Computed values

CuCr2O4 [Fd-3m], neutral H interstitial, 28-atom cell
functional: LDA
average DOS within approximately ±0.4 eV of the Fermi level: 0.521 states/eV per atom
near-E_F spin polarization: 94.17 %
total magnetic moment per cell: 21 μB
largest atomic spin magnetic moment: 2.607 μB

Y8Si3Te3Se [R-3m], neutral H at an interstitial site, 30-atom cell
functional: HISS
average DOS within approximately ±0.4 eV of the Fermi level: 0.293 states/eV per atom

TiCo [Pnma], neutral Co-site vacancy, 32-atom cell
functional: HSE06
average DOS within approximately ±0.4 eV of the Fermi level: 0.585 states/eV per atom

Ba3TaTi2O9 [P-3m1]
functional: HSE06
average DOS within approximately ±0.4 eV of the Fermi level: 0.194 states/eV per atom
mixing energy relative to BaTiO3 and BaTaO3 in the Pm-3m structure: -40.03 meV atom⁻¹

ordered CaGa0.5Al0.5 [Cmcm], In replacing Ga, 1 in 8
functional: HSE06
average DOS within approximately ±0.4 eV of the Fermi level: 0.462 states/eV per atom

A15 V3Pd, W replacing Pd, 1 in 8
functional: r2SCAN+SOC
average DOS within approximately ±0.4 eV of the Fermi level: 1.137 states/eV per atom

ZrTi5C6 [C2/m], neutral Ti-site vacancy (site 2 of 3), 36-atom cell
functional: LDA
average DOS within approximately ±0.4 eV of the Fermi level: 0.256 states/eV per atom

BaPd3Ge [Imma], Au substituting for Pd (site 2 of 2), 1 in 18
functional: GAM
average DOS within approximately ±0.4 eV of the Fermi level: 0.439 states/eV per atom

Pt5Pd2Zn [Pbam]
functional: r2SCAN
average DOS within approximately ±0.4 eV of the Fermi level: 1.037 states/eV per atom

La5Ni2Sb [Fmmm], Sn substituting for Sb, 1 in 4
functional: r2SCAN
average DOS within approximately ±0.4 eV of the Fermi level: 1.100 states/eV per atom

Ta7WC4 [Pm]
functional: r2SCAN
average DOS within approximately ±0.4 eV of the Fermi level: 0.304 states/eV per atom

FePtTe4 [P2/m]
functional: PBEsol
average DOS within approximately ±0.4 eV of the Fermi level: 0.690 states/eV per atom
near-E_F spin polarization: -36.81 %
largest atomic spin magnetic moment: 0.803 μB